Calculated properties

Al$_{2}$TaBiO$_{8}$ (P2) was studied in r2SCAN meta-GGA, where its E$_{f}$ equals -2.57 eV/atom.

LiAgO (I4/mmm) was studied in r2SCAN+D3(BJ)-ATM, where its E$_{f}$ equals -1.14 eV/atom.